First-principles data

r2SCAN+rVV10 predicts that Ce1 S12 Tl4 U3 (Im-3m) has a nearest neighbours (U–S) of 2.52 Å, a nearest neighbours (Ce–S) of 2.66 Å and a nearest neighbours (Tl–S) of 3.66 Å.
r²SCAN gives Pd4Cu2Zn3 (P-3m1) a nearest neighbours (Pd–Cu) of 2.56 Å, a nearest neighbours (Pd–Zn) of 2.57 Å and a nearest neighbours (Cu–Zn) of 2.60 Å.
r²SCAN gives Pd1 Y2 Zn7 (P-4m2) a nearest neighbours (Zn–Zn) of 2.42 Å, a nearest neighbours (Pd–Zn) of 2.52 Å and a nearest neighbours (Y–Zn) of 3.11 Å.
r²SCAN predicts that Pd6 Si1 Zn1 (I4/mmm) has a nearest neighbours (Pd–Si) of 2.53 Å, a nearest neighbours (Pd–Zn) of 2.53 Å and a nearest neighbours (Pd–Pd) of 2.80 Å.
r²SCAN gives As1 S3 Y4 (Pm-3m) a nearest neighbours (Y–As) of 2.80 Å and a nearest neighbours (Y–S) of 2.80 Å.
r²SCAN predicts that Cd1 F7 Hf1 Tl1 (Cmcm) has a nearest neighbours (Hf–F) of 2.01 Å, a nearest neighbours (Cd–F) of 2.23 Å and a nearest neighbours (Tl–F) of 2.96 Å.
r2SCAN+U gives Am1 Cr1 O6 Sr2 (P21/c) a nearest neighbours (Cr–O) of 1.99 Å, a nearest neighbours (Am–O) of 2.13 Å and a nearest neighbours (Sr–O) of 2.51 Å.
r²SCAN predicts that ordered Zr0.5Ti0.5Ni (Amm2) has a nearest neighbours (Ni–Ni) of 2.57 Å, a nearest neighbours (Ti–Ni) of 2.57 Å and a nearest neighbours (Zr–Ni) of 2.61 Å.
r²SCAN predicts that Rb2Np3RuO12 (R-3m) has a nearest neighbours (Ru–O) of 1.96 Å, a nearest neighbours (Np–O) of 1.99 Å and a nearest neighbours (Rb–O) of 3.33 Å.
r²SCAN gives Al1 Pd3 Si4 Sr2 (P-4m2) a nearest neighbours (Pd–Si) of 2.46 Å, a nearest neighbours (Al–Si) of 2.56 Å and a nearest neighbours (Sr–Si) of 3.22 Å.
r²SCAN predicts that O4 Pt1 Rb4 (I4/m) has a nearest neighbours (Pt–O) of 1.95 Å and a nearest neighbours (Rb–O) of 2.71 Å.
r²SCAN gives Mn2 Ni1 P1 (I-4) a nearest neighbours (Ni–P) of 2.27 Å and a nearest neighbours (Mn–P) of 2.38 Å.
r2SCAN+rVV10 predicts that C10H16N2O8 (P-1) has a nearest neighbours (H–N) of 1.03 Å, a nearest neighbours (H–O) of 1.05 Å, a nearest neighbours (C–H) of 1.08 Å and a nearest neighbours (C–O) of 1.23 Å.
r²SCAN gives La2 Mg1 O6 Pd1 (R-3) a nearest neighbours (Pd–O) of 1.99 Å, a nearest neighbours (Mg–O) of 2.04 Å and a nearest neighbours (La–O) of 2.40 Å.
r²SCAN predicts that Ba5 Mg6 Sr1 (Immm) has a nearest neighbours (Sr–Mg) of 3.68 Å and a nearest neighbours (Ba–Mg) of 3.73 Å.
r²SCAN predicts that Er1 Ge1 Pd1 (Imm2) has a nearest neighbours (Pd–Ge) of 2.53 Å, a nearest neighbours (Er–Pd) of 2.92 Å and a nearest neighbours (Er–Ge) of 2.95 Å.